Computed values

Crystal & System & Method & Kinetic energy of the H along the normal (at 1.95 fs) [eV] & Kinetic energy of the H along the normal (at 4.07 fs) [eV] & Kinetic energy of the H along the normal (at 6.24 fs) [eV] & Kinetic energy of the H along the normal (at 10.89 fs) [eV] & Kinetic energy of the H along the normal (at 17.52 fs) [eV] & Kinetic energy of the H along the normal (at 27.1 fs) [eV] \\
\hline
H-passivated Si(110) (initially one H per top-layer Si) with HCl added at a coverage of 1.6 nm⁻² & recoil ejection of H from the surface, kick along the outward normal to the H atom, which has 1 H-Si bond to the surface and lies 1.12 Å below the highest atom, 1.25 nm² cell at 0 K, one trajectory after a recoil of 4.086 eV & r2SCAN molecular dynamics & 3.77 & 2.70 & 1.48 & 0.42 & 0.18 & 0.13 \\